First-principles data

crystal & symmetry & functional & remark & result \\
\hline
Nb$_5$VIn$_2$ & I4/mmm & r2SCAN-L & - & theoretical energy band gap 0.00 eV \\
LaCu$_4$In & Cmmm & SOGGA & - & density of states within about 0.2 eV of the Fermi energy 0.542 states/eV per atom \\
AuCu$_4$Pd & F-43m & PET-OMat-S (machine-learned potential) & - & G$_{VRH}$ 44.45 GPa; E$_{VRH}$ 120.7 GPa; elastic stiffness coefficient c$_{11}$ 183.2 GPa; elastic stiffness coefficient c$_{12}$ 120.0 GPa; elastic stiffness coefficient c$_{44}$ 55.91 GPa; Poisson's ratio (Voigt–Reuss–Hill average) 0.357 \\
MnFeCoNi & I-4m2 & PBEsol & doubtful & density of states within about 0.4 eV of the Fermi energy 1.216 states/eV per atom; electron spin polarization in an energy window around E$_F$ -38.98 %; highest zone-center phonon frequency of the computed cell 282.3 cm^-1; highest spin moment of any atom 2.293 Bohr magnetons; formation energy referenced to the I-4m2 phases of Mn$_2$CoNi and Fe$_2$CoNi 7.341 meV atom⁻¹ \\